Calculated properties

| crystal | symmetry | case | functional | directionally averaged tensile surface stress [N/m] |
|---|---|---|---|---|
| (101)-oriented gamma-CuTi-type AgTi surface | - | top layer Ti, then Ag | r²SCAN | 1.9 |
| (130)-oriented orthorhombic BaCuS3Sc surface | Cmcm, no. 63 | top layer Cu, then Ba | r²SCAN | 0.8 |
| W2CoB2 | Immm | (112) surface, ending in B over W | r²SCAN | 4.9 |
| (10-1)-oriented triclinic GaS2 surface | P-1, no. 2 | top layer S, then Ga | r2SCAN+rVV10 | 0.1 |
| (107)-oriented orthorhombic Ce3Rh4Si4 surface | Immm, no. 71 | top layer Rh, then Rh and Si | r²SCAN | 0.3 |
| (011)-oriented orthorhombic MgNb2O4 surface | Pbcm, no. 57 | top layer a half-occupied layer of Nb, then 2 O, MgNb, 2 O and Nb | r²SCAN | 1.7 |
| (101)-oriented triclinic CuLi2O8W2 surface | P-1, no. 2 | top layer O, then Li | r²SCAN | 0.3 |
| (211)-oriented orthorhombic B4VY surface | Pbam, no. 55 | top layer B4VY, then B4VY | r²SCAN | 1.9 |
| Hf3MoC4 | R-3m | (01-12) surface, ending in half a plane of C over half a plane of Hf, half a plane of C and HfMo | r²SCAN | 0.6 |
| Ca2Fe9O13 | C2/m | (001) surface, ending in half a plane of O over Fe | r²SCAN | 1.2 |
| (101)-oriented monoclinic hafnium trisulfide surface | P2_1/m, no. 11 | top layer S, then S and HfS | r2SCAN+rVV10 | 0.2 |
| (100)-oriented orthorhombic B4MoY surface | Pbam, no. 55 | top layer B (out of YMoB), then B, YMo (out of YMoB), B, B, B, B, YMoB, B, B, YMoB and B | r²SCAN | 0.8 |
| (101)-oriented tetragonal AsPt5Zn surface | P4/mmm, no. 123 | top layer a half-occupied layer of Pt, then Pt and Pt | r²SCAN | 0.6 |
| (110)-oriented monoclinic Au2P2Se6Tl2 surface | C2/m, no. 12 | top layer Se, then Tl | r2SCAN+rVV10 | 0.1 |
| (0001)-oriented hexagonal FeGa2Zr6 surface | P-62m, no. 189 | top layer a half-occupied layer of Zr3Fe, then Zr3Ga2 | r²SCAN | 1.5 |
| (110)-oriented o-Mo9Se11 surface | - | top layer Se (out of MoSe3), then Se, 2 Mo, MoSe2 (out of MoSe3) and Mo | r²SCAN | 0.0 |
| (100)-oriented orthorhombic BaIn2Pd surface | Cmcm, no. 63 | top layer BaIn2Pd, then BaIn2Pd | r²SCAN | 0.6 |
| (100)-oriented orthorhombic SeZr2 surface | Pnnm, no. 58 | top layer Se, then Zr | r²SCAN | 1.2 |
| RhSn2 | Cmce | (001) surface, ending in half a plane of Sn over Sn | r²SCAN | -0.1 |
| (001)-oriented orthorhombic MnPZr surface | Pnma, no. 62 | top layer Zr, then P | r²SCAN | 0.9 |
| (010)-oriented orthorhombic AlCa3Zn3 surface | Cmcm, no. 63 | top layer 2 Ca, then Zn | r²SCAN | 0.6 |
| (010)-oriented triclinic CoMg2Y surface | P-1, no. 2 | top layer Y, then MgCo | r²SCAN | 0.2 |
| (100)-oriented C15 Ir2La surface | - | top layer a half-occupied layer of La, then 2 Ir | r²SCAN | 1.7 |
| (110)-oriented cubic PtSnZr surface | F-43m, no. 216 | top layer PtSnZr, then PtSnZr | r²SCAN | 1.6 |
| (01-11)-oriented trigonal Co2Ga3 surface | P-3m1, no. 164 | top layer Ga, then Co | r²SCAN | 0.5 |
| SmZnSn | P63/mmc | (10-10) surface, ending in half a plane of Sm over ZnSn | r²SCAN | 1.0 |
| NbPd6Au | P4/mmm | (101) surface, ending in half a plane of PdAu over 2 Pd | r²SCAN | 1.9 |
| Na2CuV2O4F6·2H2O | P21/c | (100) surface, ending in F over Na | r²SCAN | -0.2 |
| (110)-oriented cubic In8Pb7Sr21 surface | Fm-3m, no. 225 | top layer Sr, then 2 Pb, 2 Sr and 4 Sr | r²SCAN | 0.3 |
| (0001)-oriented hexagonal ordered Hf0.75Zr0.25N surface | P6_3/mmc, no. 194 | top layer a half-occupied layer of Hf, then N | r²SCAN | 1.1 |
| (111)-oriented Heusler Co2FeGa surface | - | top layer a half-occupied layer of Ga, then Co | r²SCAN | 2.0 |
| Cs2SnI6 | Fm-3m | (111) surface, ending in CsI3 over Sn | r2SCAN+rVV10 | 0.0 |